crystal, symmetry, case, theory, remark, result
Ti5Si3, P63/mcm, "S trapped at a vacancy of Si, S next to 9 Ti and 2 Si", r2SCAN meta-GGA, -, S Bader charge -1.66 e; QTAIM atomic basin volume of S 19.8 Å3
NHNH adsorbed on Rh(100), -, -, r²SCAN+rVV10//rev-vdW-DF2, the same calculation in rev-vdW-DF2 missed its lab check on binding energies, "G_ads (harmonic), 10 Pa, 200 °C -2.11 eV; G_ads (harmonic), 10 Pa, 300 °C -1.84 eV; G_ads (harmonic), 10 Pa, 400 °C -1.57 eV"
excess Ga atom in non-crystalline Ru46W28N26, -, "relaxed from the largest voids, mean over sites", RPBE on r²SCAN geometries, "not checked against measurements; a learned potential made the glass; the glass settled further at some sites; an estimate, as the glass settled further at some sites", heat of solution relative to bulk Ga 0.13 eV
"bare θ-TaN(0001), ending in Ta", -, "surface Ta atom (bonded to 3 N, and to 2 O of the adsorbate; level with the adsorbate-free surface's top heavy atom; one of 3 alike) beside reacted RuO4 (split into Ru (on Ta) and 4 × O (on Ta)), coverage 1.12 per nm²", r²SCAN ΔSCF on r²SCAN+rVV10 geometries, "its lab check passed, but had no case like this; the surface is metastable, as it has a lower form; its calibration, in a metal, may not carry over; other products may be lower", BE(Ta 4f7/2) relative to the Fermi edge with single-line experimental calibration 23.30 eV
Ge_3≡Ge• with added SH near the interface of HfO2 on Ge(001), -, "0.6 Å into the Ge from interface 2, the lower (001) face of Ge against HfO2", HSE06 hybrid DFT, one site in one model; shallow levels aren't counted; a lower structure may be missing; the passivant also bonds to other atoms; includes a wider rearrangement of the stack; a nearby site is lower; a lower state of another sort isn't counted; its depth differs with its charge, defect charge stable across the Ge bandgap 0.00 e
"In-Ga-Zn oxide (amorphous, 1:3:6 metal atomic ratio)", -, "O atom (of a hydroxyl; neighbours Zn at 1.96 Å (which has 4 O), In at 2.03 Å (4 O); H at 0.993 Å; 0.99 Å from the defect) at interstitial H (charge +1; as a hydroxyl; nearest metals Zn at 2.5 Å, Ga at 2.7 Å, In at 2.8 Å, Zn at 3.0 Å and Zn at 3.1 Å)", r²SCAN with half a core hole, such values missed their lab check; a learned potential made the glass, "ΔE_onset (O K-edge XAS, relative to the same atom without the defect) 1.44 eV; change in oxygen K-edge X-ray absorption centroid energy from that of the same atom without the defect 1.79 eV"
(101) surface of α-cristobalite SiO2 with 4.9 Q³ silanols/nm², -, "band of the Si-O stretch of OH bonded to Si (2 modes per cell) at the reacting site before the step O-Ru(C5H5)* + H2O + H2O → O-Ru(OH)* + CpH + H2O (earlier: RuCp2 binds at O-H and loses Cp as CpH), 1.6 nm² cell", DFT (PBEsol), such values missed their lab check in r2SCAN+rVV10, harmonic freq. (intensity-weighted avg.) 900 cm^-1
adsorbed CF2 on bare Re(0001), -, "coverage 0.95 per nm², reacted: split into CF (on Re) and F (on Re), 1 C-F bond opened", r²SCAN+rVV10, this method missed its lab check; other products may be lower, reactive adsorption energy relative to the gas-phase molecule (negative = exothermic) -4.30 eV